Task: estimate the rev-vdW-DF2 result for Ta(C2H4)(CH3)3Cl adsorbed on Al-terminated Al3Ta(110).
Answer: Bader charge on the adsorbate (net) -1.91 e, adsorption-induced work function shift Δφ for a surface area of 1.4 nm² per adsorbate 0.21 eV and maximum harmonic vibrational wavenumber of the adsorbate 3083 cm^-1

Task: estimate the harmonic transition-state theory on r2SCAN+rVV10//rev-vdW-DF2 result for the reaction Ru(cymene)(chd)* → Ru(cyclo[C(CH(CH3)2)CHCHC(CH2)CHCH])(chd)* + H* on Ru(0001) precovered with 0.6 cymene per nm² (1.59 nm² cell, chd: 1,3-cyclohexadiene, cymene: p-cymene) (remark: the same calculation in rev-vdW-DF2 missed its lab check on clean surfaces' barriers; any barrier to entering the layer is left out; may be too fast, as any rise to the separated fragments isn't counted).
Answer: log10 of the reactive uptake coefficient at 300 °C, excluding site blocking by the layer 0.0

Q: What does LDA on r2SCAN+rVV10 geometries give for a free-standing (110) slab of polar orthorhombic (Pca21) Hf0.5Zr0.5O2 with 5 cation layers (polar c axis, layer-by-layer Hf/Zr ordering, no adsorbates) (remark: not checked against measurements)?
A: The γ_surf (mean of both faces) is 1.94 J/m², the energy with respect to the bulk monoclinic (P21/c) phase is 937.4 meV per cation, the parent bulk phase energy with the monoclinic (P21/c) bulk set to zero is 43.9 meV per cation and the absolute value of the vacuum-level discontinuity across the film is 0.26 eV.

Q: What does LAK on r2SCAN geometries give for an O atom (bonded to 3 In; 3.56 Å from the defect) at interstitial H (charge +1; as a hydroxyl; nearest metals Zn at 2.4 Å, Zn at 2.4 Å, Ga at 2.7 Å, In at 2.9 Å and Zn at 3.4 Å) in InGaZnO4 in a low-density amorphous state at 4.75 g/cm³ (remark: such values missed their lab check; a learned potential made the glass)?
A: The ¹⁷O QCC (C_Q) is 4.32 MHz.